First-principles data

With HSE06 on r2SCAN geometries, we obtain for an In atom (neighbours O at 2.05, 2.14, 2.16, 2.16 and 2.26 Å; nearest metal Ga at 2.97 Å; 2.91 Å from the defect) at interstitial H (charge 0; as H on metal; nearest metals Ga at 1.7 Å, Ga at 2.7 Å, In at 2.9 Å, Ga at 3.0 Å and Ga at 3.1 Å) in amorphous 1:2:1 indium-gallium-zinc oxide (remark: a learned potential made the glass; this method's Ga and In couplings were 30 to 70% too small in two measured radicals; the isotropic part lacks core polarization; this form is never the stable one in HSE06) a ¹¹⁵In hyperfine tensor average (A$_{xx}$ + A$_{yy}$ + A$_{zz}$)/3 of -23.3 MHz, a ¹¹⁵In hyperfine coupling tensor principal component (smallest in magnitude) of -22.7 MHz, a principal value of A(¹¹⁵In) with the second-largest magnitude of -23.5 MHz and a largest-magnitude principal value of the ¹¹⁵In hyperfine tensor of -23.8 MHz. Calculations on an In atom (neighbours O at 2.06, 2.07, 2.17, 2.21 and 2.49 Å; nearest metal Zn at 3.09 Å; 2.6 Å from the defect) at an O vacancy (charge +1; the missing O was bonded to 2 In, 1 Ga and 1 Zn; nearest metals Ga at 1.5 Å, Zn at 2.0 Å, In at 2.1 Å, In at 2.6 Å and Zn at 3.3 Å) in amorphous InGaZnO4 (cooled at 3 K/ps) with DFT-r2SCAN (remark: not checked against measurements; a learned potential made the glass; this method's Ga and In couplings were 30 to 70% too small in two measured radicals; the isotropic part lacks core polarization; this form is never the stable one in HSE06) yield a ¹¹⁵In hyperfine tensor average (A$_{xx}$ + A$_{yy}$ + A$_{zz}$)/3 of 78.6 MHz, a ¹¹⁵In hyperfine coupling tensor principal component (smallest in magnitude) of 75.1 MHz, a principal value of A(¹¹⁵In) with the second-largest magnitude of 76.1 MHz and a largest-magnitude principal value of the ¹¹⁵In hyperfine tensor of 84.5 MHz.